Sb_6/TiN(111)-Ti (clean surface, Ti-terminated) (lowest-energy 3D or upright configuration) was studied in GGA-PBEsol (remark: the slab's magnetism may be an artefact), where its shortest Sb-Sb distance in the cluster equals 2.83 Å, its min. distance to a surface titanium atom equals 2.63 Å, its cluster net charge from Bader analysis equals -2.62 e, its net spin magnetization of the cluster by Hirshfeld partitioning equals 0.0 μ_B and its cluster adhesion energy referenced to the unrelaxed gas-phase cluster in its supported shape (positive means bound) equals 13.13 eV.

4-atom antimony cluster on the (0001) surface of ruthenium (most stable horizontal arrangement) was studied in r2SCAN+rVV10, where its shortest Sb-Sb distance in the cluster equals 3.17 Å, its min. distance to a surface ruthenium atom equals 2.60 Å, its cluster net charge from Bader analysis equals 0.75 e, its net spin magnetization of the cluster by Hirshfeld partitioning equals 0.0 μ_B and its cluster adhesion energy referenced to the unrelaxed gas-phase cluster in its supported shape (positive means bound) equals 15.08 eV.

Within r2SCAN+rVV10, a 5-atom Sb cluster on graphene (lowest heaped or upright form) is found to have a shortest Sb-Sb distance in the cluster of 2.80 Å, a min. distance to a surface carbon atom of 3.71 Å, a cluster net charge from Bader analysis of 0.05 e, a net spin magnetization of the cluster by Hirshfeld partitioning of 1.0 μ_B and a cluster adhesion energy referenced to the unrelaxed gas-phase cluster in its supported shape (positive means bound) of 0.58 eV.

Within r2SCAN+rVV10, a 6-atom Sb cluster on monolayer MoS2 (lowest heaped or upright form) is found to have a shortest Sb-Sb distance in the cluster of 2.85 Å, a min. distance to a surface sulfur atom of 3.60 Å, a cluster net charge from Bader analysis of 0.18 e, a net spin magnetization of the cluster by Hirshfeld partitioning of 0.0 μ_B and a cluster adhesion energy referenced to the unrelaxed gas-phase cluster in its supported shape (positive means bound) of 0.89 eV.

Sb4 cluster adsorbed on monolayer WSe₂ (most stable horizontal arrangement) was studied in r2SCAN+rVV10, where its shortest Sb-Sb distance in the cluster equals 2.77 Å, its min. distance to a surface selenium atom equals 3.67 Å, its cluster net charge from Bader analysis equals 0.10 e, its net spin magnetization of the cluster by Hirshfeld partitioning equals 0.0 μ_B and its cluster adhesion energy referenced to the unrelaxed gas-phase cluster in its supported shape (positive means bound) equals 0.69 eV.

Within r2SCAN+rVV10, 4-atom antimony cluster on the (110) surface of tantalum (lowest-energy 3D or upright configuration) is found to have a shortest Sb-Sb distance in the cluster of 2.65 Å, a min. distance to a surface tantalum atom of 2.76 Å, a cluster net charge from Bader analysis of -1.28 e, a net spin magnetization of the cluster by Hirshfeld partitioning of 0.0 μ_B and a cluster adhesion energy referenced to the unrelaxed gas-phase cluster in its supported shape (positive means bound) of 8.10 eV.

Within r2SCAN+rVV10, Sb6 cluster adsorbed on monolayer WS₂ (most stable horizontal arrangement) (remark: the flat form isn't level) is found to have a shortest Sb-Sb distance in the cluster of 2.66 Å, a min. distance to a surface sulfur atom of 3.40 Å, a cluster net charge from Bader analysis of 0.18 e, a net spin magnetization of the cluster by Hirshfeld partitioning of 0.0 μ_B and a cluster adhesion energy referenced to the unrelaxed gas-phase cluster in its supported shape (positive means bound) of 1.02 eV.

a 2-atom Sb cluster on bare β-Mo2N(001) (lowest flat-lying form) was studied in GGA-PBEsol, where its shortest Sb-Sb distance in the cluster equals 3.37 Å, its min. distance to a surface nitrogen atom equals 2.32 Å, its cluster net charge from Bader analysis equals -0.25 e, its net spin magnetization of the cluster by Hirshfeld partitioning equals 0.0 μ_B and its cluster adhesion energy referenced to the unrelaxed gas-phase cluster in its supported shape (positive means bound) equals 6.72 eV.

4-atom Sb nucleus on H-terminated Si(111) (1 H per top Si) (lowest-energy 3D or upright configuration) was studied in r2SCAN+rVV10, where its shortest Sb-Sb distance in the cluster equals 2.82 Å, its min. distance to a surface hydrogen atom equals 3.14 Å, its cluster net charge from Bader analysis equals 0.05 e, its net spin magnetization of the cluster by Hirshfeld partitioning equals 0.0 μ_B and its cluster adhesion energy referenced to the unrelaxed gas-phase cluster in its supported shape (positive means bound) equals 0.37 eV.

2-atom antimony cluster on the (0001) surface of titanium (most stable horizontal arrangement) was studied in GGA-PBEsol (remark: the program warned about an electronic state; the slab's magnetism may be an artefact), where its shortest Sb-Sb distance in the cluster equals 3.10 Å, its min. distance to a surface titanium atom equals 2.69 Å, its net spin magnetization of the cluster by Hirshfeld partitioning equals 0.0 μ_B and its cluster adhesion energy referenced to the unrelaxed gas-phase cluster in its supported shape (positive means bound) equals 7.63 eV.

a cluster of 4 Sb atoms on the bare GaN(10-10) surface (most stable horizontal arrangement) was studied in r2SCAN+rVV10, where its shortest Sb-Sb distance in the cluster equals 2.93 Å, its min. distance to a surface nitrogen atom equals 2.16 Å, its cluster net charge from Bader analysis equals 1.18 e, its net spin magnetization of the cluster by Hirshfeld partitioning equals 0.0 μ_B and its cluster adhesion energy referenced to the unrelaxed gas-phase cluster in its supported shape (positive means bound) equals 8.99 eV.

Within r2SCAN+rVV10, a 4-atom Sb cluster on Mo(110) (lowest flat-lying form) is found to have a shortest Sb-Sb distance in the cluster of 3.09 Å, a min. distance to a surface molybdenum atom of 2.69 Å, a cluster net charge from Bader analysis of -1.07 e, a net spin magnetization of the cluster by Hirshfeld partitioning of 0.0 μ_B and a cluster adhesion energy referenced to the unrelaxed gas-phase cluster in its supported shape (positive means bound) of 13.84 eV.

Within r2SCAN+rVV10, an Sb cluster (n = 6) deposited on α-cristobalite SiO₂(101) with 4.9 Q³ (single) silanols per nm² (lowest-energy 3D or upright configuration) is found to have a shortest Sb-Sb distance in the cluster of 2.85 Å, a min. distance to a surface hydrogen atom of 2.99 Å, a cluster net charge from Bader analysis of 0.10 e, a net spin magnetization of the cluster by Hirshfeld partitioning of 0.0 μ_B and a cluster adhesion energy referenced to the unrelaxed gas-phase cluster in its supported shape (positive means bound) of 0.69 eV.

Within r2SCAN+rVV10, 2-atom antimony cluster on the (111) surface of copper (lowest-energy 3D or upright configuration) is found to have a shortest Sb-Sb distance in the cluster of 2.56 Å, a min. distance to a surface copper atom of 2.56 Å, a cluster net charge from Bader analysis of 0.00 e, a net spin magnetization of the cluster by Hirshfeld partitioning of 0.6 μ_B and a cluster adhesion energy referenced to the unrelaxed gas-phase cluster in its supported shape (positive means bound) of 1.80 eV.